## Y4Co7Sn6 (space group Im-3m, cubic)
DFT-r2SCAN results
number of 5p electrons per tin atom in filled states: 3.0
occupied Sn 5p band centre relative to EF: -2.91 eV

## NpHO (space group R-3m, rhombohedral)
DFT-r2SCAN results
number of 6d electrons per neptunium atom in filled states: 1.5
neptunium 6d band centre (filled states only, valence band top at zero): -4.81 eV
number of 5f electrons per neptunium atom in filled states: 4.1
neptunium 5f band centre (filled states only, valence band top at zero): -0.48 eV
number of 2p electrons per oxygen atom in filled states: 4.7
oxygen 2p band centre (filled states only, valence band top at zero): -5.08 eV

## Ca4Ga2Ge5 (space group P2/m, monoclinic)
DFT-r2SCAN results
number of 4p electrons per germanium atom in filled states: 3.2
occupied Ge 4p band centre relative to EF: -2.52 eV

## MoAlSi (space group Fdd2)
DFT-r2SCAN results
number of 4d electrons per molybdenum atom in filled states: 5.6
occupied Mo 4d band centre relative to EF: -2.52 eV
number of 3p electrons per aluminum atom in filled states: 2.1
occupied Al 3p band centre relative to EF: -4.31 eV
number of 3p electrons per silicon atom in filled states: 2.7
occupied Si 3p band centre relative to EF: -4.02 eV